Simulation summary

RPBE on rescaled r2SCAN geometries run on zirconium (No. 194), H_i, in equilibrium with H2 at 1 bar, compound phases excluded (remark: beyond the dilute limit, so only a formal value) finished: log10 of the solubility in H atoms per host atom (100 °C) = 0.9, log10 of the solubility in H atoms per host atom (400 °C) = -0.9, log10 of the solubility in H atoms per host atom (800 °C) = -1.6
r2SCAN run on amorphous In-Ga-Zn-O (In:Ga:Zn = 5:1:3), O atom (bonded to 2 In and 1 Zn; to 2 In and 2 Zn without the defect; 3.53 Å from the defect) at an O vacancy (charge +2; the missing O was bonded to 1 Ga and 2 Zn; nearest metals Zn at 2.4 Å, Zn at 2.5 Å, Ga at 2.7 Å, In at 2.9 Å and Ga at 3.4 Å) (remark: such values missed their lab check; a learned potential made the glass) finished: quadrupole coupling C_Q of ¹⁷O = 3.93 MHz, field-gradient asymmetry η = 0.33
rev-vdW-DF2 with HSE06 band edges run on zinc blende gallium(III) antimonide, Mo_Ga, using elemental reference phases for the atomic chemical potentials (remark: an unsure finite-size correction; not checked against measurements) finished: formation energy with Fermi level in mid gap = 3.20 eV, most stable charge with Fermi level in mid gap = -1 e
r2SCAN (VASP) run on gold (No. 225), Mg_Au at the (111) intrinsic stacking fault finished: Bader charge of Mg (on the site nearest the fault plane) = 1.6 e, shortest Mg-Au distance (on the site nearest the fault plane) = 2.890 Å, displacement of Mg off its site (on the site nearest the fault plane) = 0.01 Å, Bader charge of Mg (far from the fault) = 1.6 e, shortest Mg-Au distance (far from the fault) = 2.891 Å, displacement of Mg off its site (far from the fault) = 0.00 Å